Simulation summary

AM05 run on AuCs2CuO2 (C2/m, No. 12) finished: atomic volume = 28.6 Å3/atom
SevenNet-l3i5 (machine-learned potential) run on C5Ti8 (R-3m, No. 166) finished: atomic volume = 12.5 Å3/atom
r²SCAN run on Cr4ZrVC4 (C2/m) (remark: doubtful: it includes the strain energy of another functional's geometry) finished: ΔH_f = -0.17 eV per atom
SevenNet-l3i5+D3(BJ) (machine-learned potential) run on ordered Mg0.75Cd0.25F2 (Pmmm, No. 47) (remark: without LO-TO splitting) finished: highest Γ-point phonon frequency = 557 cm⁻¹
PET-MAD-S 1.6 (machine-learned potential) run on LaAu2Si2 (I4/mmm), on the lattice of LaCu2Si2 (remark: without LO-TO splitting) finished: highest Γ-point phonon frequency = 553 cm⁻¹
DFT-LDA run on Al3FeY2 (R-3m, No. 166) (remark: doubtful: it includes the strain energy of another functional's geometry) finished: ΔH_f = -0.41 eV per atom
optB88-vdW run on CdSe, 2D sheet (remark: doubtful) finished: electron affinity (EA) = 4.99 eV
GGA-PBEsol run on AlN5Sc3Y (Cm, No. 8), biaxial ε_∥ = -1%, (010) plane (remark: doubtful) finished: longest N–X distance (X = first-shell neighbor) = 2.330 angstrom
GGA-PBEsol run on Co3NiSi4 (R3), -3% biaxial strain in the (0001) plane finished: atomic volume = 10.3 Å3/atom
PBEsol+SOC run on Se4SnW (Pmn2_1, No. 31) finished: D(E) averaged from about 0.4 eV below to about 0.4 eV above E_F = 0.429 states/eV per atom
LDA+U run on BaLaCo2O6 (P4/mmm), spins alternating (001) planes (remark: doubtful: it includes the strain energy of another functional's geometry) finished: relative energy (reference: run with ferromagnetic initial moments) = 101.8 meV per Co atom
r²SCAN run on ordered BaHf0.5Zr0.5O3 (P4/mmm, No. 123) finished: ΔH_f = -3.63 eV per atom
PBE+D3(BJ) run on Ca2GaSb (Amm2, No. 38) (remark: doubtful: it includes the strain energy of another functional's geometry) finished: ΔH_f = -0.74 eV per atom
HSE06@PBE run on K3Nb2O9Ta (P4mm, No. 99), +1% axial strain in the [110] direction finished: theoretical minimum direct band gap = 4.147 eV
PBE+D3 run on CaIn2Si2 (P4mm, No. 99), biaxial ε_∥ = +1%, (001) plane (remark: doubtful) finished: D(E) averaged from about 0.2 eV below to about 0.2 eV above E_F = 0.176 states/eV per atom
HSEsol run on C3GeSi2 (P6_3mc, No. 186), biaxial ε_∥ = -1.6%, (11-20) plane finished: theoretical band gap = 2.55 eV